Simulation summary

According to r2SCAN, cubic Cs3AlF6 has a formation enthalpy of -3.41 eV atom⁻¹.